Computed values

SevenNet-l3i5 (machine-learned potential) run on CaSc2SiO6 (space group Cc) finished: energy of formation = -3.17 eV per atom
SCAN run on Nb3TiSi2Sn2 (space group P-3m1), P-3m1 ordering, 5% unlike pairs (remark: doubtful: it includes the strain energy of another functional's geometry) finished: energy relative to the P3m1 order = -0.817 meV/atom
BEEF-vdW run on Ga6TeSe2S3 (space group P3m1), +0.5% uniaxial strain parallel to [1-100] finished: volume = 26.5 Å³ per atom
r2SCAN run on CoCuO4 (space group Cmmm) finished: density = 5.630 g/cm³, mean distance to the nearest neighbour = 1.834 Å, lattice constant a = 6.084 Å, lattice constant b = 6.270 Å, lattice constant c = 2.883 Å, mean distance from the Co site to its 6 nearest neighbours = 1.835 Å
r2SCAN run on Lu2SSe2 (space group C2/m), ordered variant in C2/m finished: mean electron mass = 0.38 electron masses
TPSS run on Ge2SnSiO8 (space group Pmmm) finished: mean electron mass = 0.25 electron masses
rev-vdW-DF2 run on TeO2F2 (space group P4/mmm) finished: volume = 18.5 Å³ per atom
SCAN run on MnFeCo3Ni3 (space group P4mm), +3.6% biaxial strain in the (001) plane, other dimensions held finished: net moment = 1.74 μB per atom
r2SCAN run on ScAgGa (space group P-6m2) finished: reflectance at 589 nm = 54.50 %, refractive index at 589 nm = 2.185, extinction coefficient at 589 nm = 3.011, refractive index at 193 nm = 1.248, extinction coefficient at 193 nm = 2.149
r2SCAN run on BaGa4O7 (space group Pmn21), (001) in-plane biaxial strain of +1%, no out-of-plane cell relaxation finished: hole mass (harmonic mean over directions) = 1.652 m_e, energy relative to the unstrained cell = 0.550 meV/atom, mean in-plane stress, positive in tension = 0.928 GPa
PBEsol run on Cd6STe5 (space group P3m1) finished: energy of formation = -0.39 eV per atom
r2SCAN run on Cs2TlBr3 (space group Immm) finished: energy of formation = -1.75 eV per atom